Q: What does DFT (LDA) give for InYCl₆ (space group C2/c) (remark: doubtful: it includes the strain energy of another functional's geometry)?
A: The ΔH_f is -1.89 eV per atom.

Task: estimate the PET-OMat-S (machine-learned potential) result for VTe2 (space group Pnnm) (remark: not the ground state).
Answer: ΔH_f -0.29 eV per atom

Q: What does DFT-PBEsol give for Al₂Ga₃Ti₃ (space group Pmmm)?
A: The ΔH_f is -0.47 eV per atom.

Q: What does MACE-MPA-0 (machine-learned potential) give for Pb₂Ag₆Ca (space group P4/mmm)?
A: The ΔH_f is -0.05 eV per atom.

Q: What does DFT-PBEsol give for Al₈NiTa₂Ti (space group Pmm2)?
A: The ΔH_f is -0.29 eV per atom.

Q: What does DFT (LDA) give for Al₄AgCo₂Ir (space group R3̄m)?
A: The ΔH_f is -0.52 eV per atom.

Q: What does DFT-HSE06 give for CdPb₄Se₅ (space group Immm)?
A: The ΔH_f is -0.60 eV per atom.

Task: estimate the DFT-PBEsol result for Al₄NiLa₂Si₂ (space group I4/mmm).
Answer: ΔH_f -0.61 eV per atom

Q: What does MS1 give for ordered In₀.₇₅Ga₀.₂₅P₀.₅Sb₀.₅ (space group Pm) (remark: doubtful: it includes the strain energy of another functional's geometry)?
A: The ΔH_f is -0.09 eV per atom.

Task: estimate the SCAN result for Al₄CdP₄Se (space group R3m) (remark: doubtful: it includes the strain energy of another functional's geometry).
Answer: ΔH_f -0.71 eV per atom

Task: estimate the DFT-PBEsol result for Mg2HgMnTe4 (space group P3m1) (remark: not the ground state).
Answer: ΔH_f -0.41 eV per atom

Q: What does r2SCAN+D3(BJ) give for ZrNbSe₂Te₂ (space group Cm)?
A: The ΔH_f is -0.99 eV per atom.